Calculated properties

We ran r2SCAN-L on W3VCN [Imm2] (-3% biaxial strain parallel to (010)) and found that its electronic DOS in a window of about ±0.2 eV centered on the Fermi energy is 0.387 states/eV per atom.
When Pd2AgSn [P4/mmm] is calculated with vdW-DF3-opt2, the electronic DOS in a window of about ±0.2 eV centered on the Fermi energy is 0.445 states/eV per atom.